First-principles data

α-cristobalite SiO2(101) with 4.9 single silanols per nm², band of the Si-O stretch of OH bonded to Si (mixed with the motion of the slab's own bonds; bend of OH bonded to Si; the higher in wavenumber of 2 such; 4 modes per cell) at the reacting site after the step Zn-O-H* + HfCl4 → Zn-O-HfCl3* + HCl (earlier: ZnMe2 binds at O-H and loses Me as CH4, then H2O replaces the grafted group's Me with OH, releasing CH4), 1.6 nm² cell; GGA-PBEsol (remark: the product may have lower forms); mean bond length ⟨r⟩ of the stretching bonds: 1.634 Å